{"formula": "RuCoAl2", "sg": "P4/mmm", "case": "(110) surface, 4.1 Å film", "xc": "GGA-PBE", "workfunction [eV]": 4.71}
{"formula": "ZnAlGaSe4", "sg": "I-4", "case": "In substituting for Ga, 1 in 5", "xc": "HSE06@PBE", "calculated largest Eg near the Fermi energy [eV]": 2.789, "calculated energy gap between occupied and unoccupied states [eV]": 2.789}
{"formula": "CoCu", "sg": "P-6m2, hexagonal", "xc": "GGA-PBEsol", "E_f [eV atom⁻¹]": 0.16}
{"formula": "ordered Mg0.5Zn0.5O(110) surface", "sg": "P4/mmm, tetragonal", "case": "6.3 Å thick layer", "xc": "GGA-PBEsol", "electron affinity (EA) [eV]": 2.99}
{"formula": "Zr3S4Se2", "sg": "C2/m, monoclinic", "case": "2D sheet, 2 layers thick", "xc": "PBE+D3(BJ)", "average nearest-neighbor distance [Å]": 2.578, "out-of-plane distance between the outermost atoms [Å]": 9.180, "mean interlayer spacing ⟨d⟩ [Å]": 5.884}
{"formula": "Ta2NbCo3Ge2Si", "sg": "Amm2, orthorhombic", "xc": "GGA-PBEsol", "E_f [eV atom⁻¹]": -0.52}
{"formula": "NaGaO2", "case": "2D sheet", "xc": "GGA-PBE", "lattice constant a [Å]": 3.342, "average nearest-neighbor distance [Å]": 1.920, "out-of-plane distance between the outermost atoms [Å]": 3.150, "average distance between Na and its 3 nearest neighbours [Å]": 2.084}
{"formula": "ordered Na0.5Li0.5O2", "sg": "P2/m, monoclinic", "xc": "MACE-MPA-0 (machine-learned potential)", "G_VRH [GPa]": 15.68, "Young's modulus E in the Hill approximation [GPa]": 42.07}